Calculated properties

Task: estimate the TASK result for N on O's site near the interface of amorphous SiO2 on amorphous InGaZnO4 (1.3 Å into the amorphous InGaZnO4 from interface 1) (remark: one site in one model; the same calculation in HSE06 missed its lab check).
Answer: transition level above valence band of amorphous InGaZnO4 (0/-1) 1.32 eV